{"formula": "Pd5SnTe2", "sg": "No. 139", "xc": "LDA", "remark": "doubtful: it includes the strain energy of another functional's geometry", "formation energy from the elements [eV per atom]": -0.4}
{"formula": "RbBaCl3", "sg": "No. 148", "xc": "PBEsol+D3", "calculated band gap Eg [eV]": 5.4}